Computed values

| Compound | Symmetry | Case | Functional | Remark | Result | expt. |
|---|---|---|---|---|---|---|
| HgMg5Se4Te2 | P3m1 | - | vdW-DF3-opt1 | - | theoretical electronic band gap 0.5 eV | - |
| MnCo2Al | Fm-3m | - | WC | - | net spin moment 1.0 Bohr magnetons per atom | saturation moment per atom 1 μB |
| YbSb2O4I | P4/mmm | - | SCAN | 4f levels left out | theoretical electronic band gap 0.0 eV | - |
| V2Fe3Sn3 | Pmmm | same cell size and shape as Mn2Fe3Sn3 | r2SCAN meta-GGA | - | theoretical electronic band gap 0.0 eV | - |
| ZrTa2C | Cmmm | - | SCAN | - | density of electronic states g(E) within roughly 0.2 eV on either side of the Fermi level 0.558 states/eV per atom; ⟨v_F⟩ 3.755 10⁵ m/s | - |
| TiCu2Ga5 | I4/mmm | +0.5% biaxial strain in the (001) plane | r2SCAN meta-GGA | - | a 3.853 Å; unit-cell parameter c 15.53 Å; D_calc 7.543 g/cm3; mean nearest-neighbour (NN) spacing 2.624 Å; distance from copper to the closest atom in its first coordination shell 2.591 Å; first-shell Cu bond distance (max.) 2.726 Å | - |
| ZrScC4 | P6/mmm | - | HSE06 hybrid DFT | - | density of electronic states g(E) within roughly 0.2 eV on either side of the Fermi level 0.227 states/eV per atom; isotropic shear modulus μ (Hill approximation) 123.5 GPa; VRH Young's modulus 321.6 GPa; single-crystal elastic constant C11 478.9 GPa; single-crystal elastic constant C12 230.0 GPa; single-crystal elastic constant C13 185.6 GPa | - |
| GeH2ClI | Pna21 | at 2 GPa | rVV10 | - | theoretical electronic band gap 2.7 eV | - |
| W3Co4Ag | P3m1 | - | EAM (force field) | - | isotropic shear modulus μ (Hill approximation) 48.08 GPa; VRH Young's modulus 130.7 GPa; single-crystal elastic constant C11 213.8 GPa; single-crystal elastic constant C12 143.9 GPa; single-crystal elastic constant C13 101.2 GPa; single-crystal elastic constant C33 270.6 GPa | - |
| Ba2BiAsO6 | R-3 | same cell size and shape as Ba2BiSbO6 | MACE-MPA-0 (machine-learned potential) | - | isotropic shear modulus μ (Hill approximation) 41.93 GPa; VRH Young's modulus 106.8 GPa; single-crystal elastic constant C11 131.5 GPa; single-crystal elastic constant C12 50.84 GPa; single-crystal elastic constant C13 50.26 GPa; single-crystal elastic constant C33 141.8 GPa | - |
| Pb2Zn3S5 | R3m | at 3 GPa | PET-OMAD-S+D3(BJ) (machine-learned potential) | - | cell volume per atom 22 Å^3/atom | - |
| Cd6S2Se3Te | Pm | uniaxial [001] strain of -0.8% | r2SCAN meta-GGA | - | hole conductivity effective mass (directional harmonic mean) 0.304 mₑ; strain energy per atom 0.425 meV atom⁻¹; uniaxial stress σ (positive in tension) -0.467 GPa | - |
| Cu4Ga4SeSTe6 | Pm | - | GGA-PBEsol | - | density of electronic states g(E) within roughly 0.4 eV on either side of the Fermi level 0.430 states/eV per atom | - |
| KHI2 | R-3m | - | r2SCAN+D3(BJ) | - | cell volume per atom 44 Å^3/atom | - |
| potassium carbonate (K2CO3) | P21/m | same cell size and shape as Ag2CO3 | HSE06+BSE | - | binding energy of the lowest zero-momentum exciton 3.152 eV; BSE refractive index at 589 nm 1.697 | unstrained K2CO3 (monoclinic): refractive index 1.531 (at 589 nm, single value listed) |
| CsBiTe2 | R3m | - | DFT-LDA | - | lowest zone-center optical phonon frequency (negative if imaginary) 49.37 cm^-1 | - |